Crystal  Space group  System  Theory  Remark  ΔEf [eV/atom]  experimental value
NbPtS₂Se₂  C2/m  -  rVV10  -  -0.54  -
Cs2ZrF4Br2  P4/mmm  -  DFT-PBEsol  -  -2.67  -
ordered PbZr₀.₅Ti₀.₅O₃  Imm2  -  rSCAN  doubtful: it includes the strain energy of another functional's geometry  -2.67  -
ordered Ru₂Si₀.₅Ge₀.₅  P6̄m2  -  DFT-PBE  doubtful: it includes the strain energy of another functional's geometry  0.04  -
ordered Hf₀.₂₅Zr₀.₅Ti₀.₂₅O₂  P4̄m2  -  MACE-MPA-0 (machine-learned potential)  -  -3.39  -
PF₄Cl  P4/nmm  -  PET-MAD-S 1.6 (machine-learned potential)  -  -2.20  -
TiPdTe₂S₂  P2/m  -  PET-OMat-S (machine-learned potential)  -  -0.54  -
TaNb2WO8  Cmm2  -  DFT-PBE  doubtful: it includes the strain energy of another functional's geometry  -2.31  -
WSi₃C₄  P3m1  -  r2SCAN+rVV10  doubtful: it includes the strain energy of another functional's geometry  -0.03  -
La₃LuO₆  Cm  -  MACE-MPA-0 (machine-learned potential)  -  -3.61  -
HfMoN₂  P6̄m2  -  DFT-r2SCAN  -  -1.02  -
KScGa₈  C2/m  -  optB88-vdW  doubtful: it includes the strain energy of another functional's geometry  -0.21  -
LiScZn4Ge4  P4mm  -  DFT-PBE  doubtful: it includes the strain energy of another functional's geometry  -0.10  -
tin(II) iodide (SnI₂)  R3̄m  -  optB86b-vdW  doubtful: it includes the strain energy of another functional's geometry  -0.86  SnI2 (C2/m): formation enthalpy = -34.4 kcal/mol (298 K)
Lu₃Pt₂CoBi₃  Imm2  -  PET-OMat-S (machine-learned potential)  -  -0.78  -
TiMoCo4  F-43m  -  DFT-PBEsol  -  -0.14  -
K₂HfMoO₆  P4/mmm  -  DFT-r2SCAN  -  -2.66  -
ZrSi₃C₂Ge₂  Cm  -  DFT-PBE  doubtful: it includes the strain energy of another functional's geometry  0.01  -
Sb₃B₅N₈  Pmm2  -  PET-OMat-S (machine-learned potential)  doubtful: it includes the strain energy of another functional's geometry  0.06  -
ordered Hf₀.₅Zr₀.₅Cl₃  P312  -  DFT (LDA)  -  -2.20  -
La2YAlO6  R-3  -  DFT-PBE  doubtful: it includes the strain energy of another functional's geometry  -3.26  -
AgGaOSe  R3m  -  DFT (LDA)  -  -0.57  -
ordered Sn₀.₁Si₀.₉  R3m  -  PET-MAD-S 1.6 (machine-learned potential)  -  0.07  -
ordered Hf₀.₅Zr₀.₅O₂  R3̄m  -  DFT-PBE  doubtful: it includes the strain energy of another functional's geometry  -3.38  -
HgSi4  Fmmm  -  PET-OMAD-S (machine-learned potential)  -  0.27  -
InVTe₄  P2₁/m  ferromagnetically ordered  PBE+D3(BJ)  -  -0.16  -
TiCoTe₄  P2/m  -  SevenNet-0 (machine-learned potential)  doubtful: it includes the strain energy of another functional's geometry  -0.45  -
Hf₂NbN₃  Immm  -  MACE-MPA-0 (machine-learned potential)  -  -1.55  -
Mg2ZnCd3SSe5  P3m1  -  RPBE  -  -0.84  -
B₂NP  P6̄m2  -  DFT (LDA)  -  0.05  -
TaMoN₂Br₂  P6̄m2  -  DFT (LDA)  doubtful: it includes the strain energy of another functional's geometry  -0.35  -
ordered Ge₀.₁₂₅Si₀.₈₇₅  Pm  -  DFT (LDA)  doubtful: it includes the strain energy of another functional's geometry  0.02  -